According to DFT-LDA, the (110) surface plane of FeNiB (Fmmm, No. 69) (7.1 Å thin film) has a N(E) within ~0.2 eV of EF of 0.944 states/eV per atom, a spin polarisation of the electronic states near the Fermi level of -35.24 % and a largest local spin magnetic moment μ_spin of 2.608 μ_B.

At the rev-vdW-DF2 level, the (10-10) surface plane of δ′-niobium mononitride (P63/mmc, No. 194) (10.2 Å thin film) shows a N(E) within ~0.2 eV of EF of 0.504 states/eV per atom.

According to GGA-PBEsol, B2 MgAu has a N(E) within ~0.2 eV of EF of 0.271 states/eV per atom and an average band velocity magnitude at EF of 13.04 10⁵ m/s.

At the PW91 level, the (10-11) surface plane of PtTe (R-3m, No. 166) (13.5 Å thin film) shows a N(E) within ~0.2 eV of EF of 0.542 states/eV per atom.

According to PBE+D3(BJ), a sheet of CuSnO2 (P4mm) (1 layer) (remark: doubtful) has a N(E) within ~0.2 eV of EF of 0.255 states/eV per atom.

According to GGA-PBE, the (11-20) surface plane of CoCu (P-6m2, No. 187) (6.1 Å thin film) has a N(E) within ~0.2 eV of EF of 1.041 states/eV per atom and a largest local spin magnetic moment μ_spin of 1.819 μ_B.

At the DFT-LDA level, the (11-20) surface plane of AuAg3 (R-3m, No. 166) (4.3 Å thin film) (remark: doubtful) shows a N(E) within ~0.2 eV of EF of 0.429 states/eV per atom.

At the PW91 level, the (0001) surface plane of delta-Al3Ni2 (14.7 Å thin film) shows a N(E) within ~0.2 eV of EF of 0.260 states/eV per atom.

According to GGA-PBE, a thin (110)-oriented layer of ruthenium aluminide (RuAl) (about 11 Å thick, with silicon in place of the outermost aluminum) has a N(E) within ~0.2 eV of EF of 0.768 states/eV per atom.

According to RPBE, a thin (110)-oriented layer of cobalt aluminide (CoAl) (about 8 Å thick, with titanium in place of the outermost aluminum) has a N(E) within ~0.2 eV of EF of 0.920 states/eV per atom.

According to GGA-PBE, the (001) surface of Ta4InTe4Se4 (F-43m) (16.8 Å film) has a N(E) within ~0.2 eV of EF of 0.464 states/eV per atom.

According to r²SCAN, ordered Ta0.25Nb0.75N (Imm2, No. 44) has a N(E) within ~0.2 eV of EF of 0.170 states/eV per atom.

At the r²SCAN level, the (010) surface plane of MgAl2 (Cmmm, No. 65) (12.6 Å thin film) shows a N(E) within ~0.2 eV of EF of 0.466 states/eV per atom.

At the PW91 level, a thin (110)-oriented layer of CuInAl (about 9 Å thick, with thallium in place of the outermost indium) (remark: doubtful) shows a N(E) within ~0.2 eV of EF of 0.469 states/eV per atom.

At the GGA-PBE level, the (11-20) surface plane of ordered Ta0.5Nb0.5N (P-6m2, No. 187) (8.9 Å thin film) shows a N(E) within ~0.2 eV of EF of 0.370 states/eV per atom.

According to GGA-PBEsol, the (11-20) surface plane of CoPd (P-6m2, No. 187) (9.3 Å thin film) has a N(E) within ~0.2 eV of EF of 1.281 states/eV per atom, a spin polarisation of the electronic states near the Fermi level of -74.60 % and a largest local spin magnetic moment μ_spin of 1.998 μ_B.

According to r²SCAN, the (11-20) surface plane of WTiC2 (P-6m2, No. 187) (3.6 Å thin film) (remark: doubtful: the k-mesh, or the interpolation on it, may be too coarse) has a N(E) within ~0.2 eV of EF of 0.601 states/eV per atom.

At the GGA-PBEsol level, Ru4Cu3Al3 (C2/m, No. 12) shows a N(E) within ~0.2 eV of EF of 0.781 states/eV per atom.

According to DFT-LDA, the (100) surface plane of PdZnAl4 (I422, No. 97) (9.3 Å thin film) (remark: doubtful) has a N(E) within ~0.2 eV of EF of 0.342 states/eV per atom.

According to DFT-LDA, the (110) surface plane of Fe2CoNi (P4/mmm, No. 123) (6.8 Å thin film) has a N(E) within ~0.2 eV of EF of 1.519 states/eV per atom, a spin polarisation of the electronic states near the Fermi level of -8.03 % and a largest local spin magnetic moment μ_spin of 2.576 μ_B.

At the RPBE level, the (100) surface of C11b Cr2Al (I4/mmm) (7.3 Å film) (remark: doubtful) shows a N(E) within ~0.2 eV of EF of 1.228 states/eV per atom.

According to GGA-PBEsol, VPtSi (F-43m, No. 216) has a N(E) within ~0.2 eV of EF of 0.797 states/eV per atom, an average band velocity magnitude at EF of 1.729 10⁵ m/s, a spin polarisation of the electronic states near the Fermi level of 94.56 % and a largest local spin magnetic moment μ_spin of 1.004 μ_B.

At the GGA-PBEsol level, the (010) surface of AuGa (Pnma) (7.5 Å film) (remark: doubtful) shows a N(E) within ~0.2 eV of EF of 0.395 states/eV per atom.

At the PBE+D3(BJ) level, SbVN2Cl2 (R3m, No. 160) shows a N(E) within ~0.2 eV of EF of 0.403 states/eV per atom, a spin polarisation of the electronic states near the Fermi level of 24.14 % and a largest local spin magnetic moment μ_spin of 0.441 μ_B.